Calculated properties

crystal & symmetry & theory & remark & formation energy [eV/atom] \\
\hline
La1 Si1 Zn1 & P$\bar{6}$m2, no. 187 & r2SCAN+SOC & - & -0.72 \\
Ag3 Cu1 V6 & Amm2, no. 38 & PBEsol & doubtful: it relaxed to a cell whose proportions differ from the given one's by over 8% & 0.13 \\